First-principles data

HfO2 with an Al3Au overlayer by r2SCAN with HSE06 band edges (remark: a learned potential made the glass; doubtful) -> p-type Schottky barrier 4.50 eV
SiO2 with a Mg3Sr overlayer by r2SCAN with HSE06 band edges (remark: a learned potential made the glass; doubtful) -> p-type Schottky barrier 6.35 eV
W3Al on amorphous HfO2 by r2SCAN with HSE06 band edges (remark: a learned potential made the glass; doubtful) -> p-type Schottky barrier 4.21 eV
1T-TaS2/1L BiOCl by r2SCAN+rVV10 with HSE06 band edges (remark: this method failed a lab check: a barrier's change between two contacts, against spectra) -> p-type Schottky barrier 2.89 eV
HfO2 with a Pb3Ir overlayer by r2SCAN with HSE06 band edges (remark: a learned potential made the glass; doubtful) -> p-type Schottky barrier 3.70 eV
Nb0.6Ba0.4O1.9 on a 4H-SiC substrate by r2SCAN with hybrid band edges (remark: a learned potential made the glass) -> valence band offset (barrier for holes) 3.06 eV
Pt2Te3(0001)/Bi2Se3(0001) contact by r2SCAN+rVV10 with HSE06 band edges (remark: this method failed a lab check: a barrier's change between two metals on one substrate) -> p-type Schottky barrier 0.932 eV
YSb(100)/PbS(100) contact by r2SCAN+rVV10 with HSE06 band edges (remark: this method failed a lab check: a barrier's change between two metals on one substrate) -> p-type Schottky barrier 0.920 eV
Co2Si(101)/Ge4As2Te7(0001) contact by r2SCAN+rVV10 with HSE06 band edges (remark: this method failed a lab check: a barrier's change between two metals on one substrate) -> p-type Schottky barrier -0.180 eV
ZrO2 with a BiCo overlayer by r2SCAN with HSE06 band edges (remark: a learned potential made the glass; doubtful) -> p-type Schottky barrier 3.67 eV
Sc0.6Sn0.4O1.7 on a 4H-SiC substrate by r2SCAN with hybrid band edges (remark: a learned potential made the glass) -> valence band offset (barrier for holes) 1.91 eV
HfO2 with a Sb3Pt overlayer by r2SCAN with HSE06 band edges (remark: a learned potential made the glass; doubtful) -> p-type Schottky barrier 3.07 eV
Cu3Sn(001)/CsPbCl3(100) contact by r2SCAN+rVV10 with HSE06 band edges (remark: this method failed a lab check: a barrier's change between two metals on one substrate) -> p-type Schottky barrier 0.650 eV
Mo on amorphous HfSiO4 by r2SCAN with HSE06 band edges (remark: a learned potential made the glass; doubtful) -> p-type Schottky barrier 4.75 eV
Al2O3 with a CrRh overlayer by r2SCAN with HSE06 band edges (remark: a learned potential made the glass; doubtful) -> p-type Schottky barrier 3.94 eV
IrZn on amorphous HfO2 by r2SCAN with HSE06 band edges (remark: a learned potential made the glass; doubtful) -> p-type Schottky barrier 3.87 eV
Hf3Al on amorphous ZrO2 by r2SCAN with HSE06 band edges (remark: a learned potential made the glass; doubtful) -> p-type Schottky barrier 4.20 eV
MgNi on amorphous HfO2 by r2SCAN with HSE06 band edges (remark: a learned potential made the glass; doubtful) -> p-type Schottky barrier 4.45 eV
ZrO2 with a V3W overlayer by r2SCAN with HSE06 band edges (remark: a learned potential made the glass; doubtful) -> p-type Schottky barrier 3.98 eV
HfO2 with a Tl3Co overlayer by r2SCAN with HSE06 band edges (remark: a learned potential made the glass; doubtful) -> p-type Schottky barrier 3.99 eV
Mo3Zr on amorphous Al2O3 by r2SCAN with HSE06 band edges (remark: a learned potential made the glass; doubtful) -> p-type Schottky barrier 4.67 eV
SiO2 with a La3Au overlayer by r2SCAN with HSE06 band edges (remark: a learned potential made the glass; doubtful) -> p-type Schottky barrier 6.08 eV
HfO2 with a CaSr overlayer by r2SCAN with HSE06 band edges (remark: a learned potential made the glass; doubtful) -> p-type Schottky barrier 4.71 eV
Pm-3m HfIr3(110) on I4mm Pb2ZrTiO6(110) [perovskite (100)] by r2SCAN+rVV10 with HSE06 band edges (remark: this method failed a lab check: a barrier's change between two metals on one substrate) -> p-type Schottky barrier 2.21 eV
Al0.6Hf0.4O1.46N0.16 on a 4H-SiC substrate by r2SCAN with hybrid band edges (remark: a learned potential made the glass) -> valence band offset (barrier for holes) 2.05 eV
Al2O3 with an AuMg overlayer by r2SCAN with HSE06 band edges (remark: a learned potential made the glass; doubtful) -> p-type Schottky barrier 4.93 eV
Al2O3 with a Re3Ti overlayer by r2SCAN with HSE06 band edges (remark: a learned potential made the glass; doubtful) -> p-type Schottky barrier 4.46 eV
Al0.5P0.5O1.22N0.52 on a GaN substrate by r2SCAN with hybrid band edges (remark: a learned potential made the glass) -> valence band offset (barrier for holes) 0.465 eV
Pt3Sc on amorphous Al2O3 by r2SCAN with HSE06 band edges (remark: a learned potential made the glass; doubtful) -> p-type Schottky barrier 3.73 eV
CoCu on amorphous ZrO2 by r2SCAN with HSE06 band edges (remark: a learned potential made the glass; doubtful) -> p-type Schottky barrier 3.69 eV
Nb(110)/Bi2GeTe4(0001) contact by r2SCAN+rVV10 with HSE06 band edges (remark: this method failed a lab check: a barrier's change between two metals on one substrate) -> p-type Schottky barrier 0.763 eV
SiO2 with a Mo3Ni overlayer by r2SCAN with HSE06 band edges (remark: a learned potential made the glass; doubtful) -> p-type Schottky barrier 5.07 eV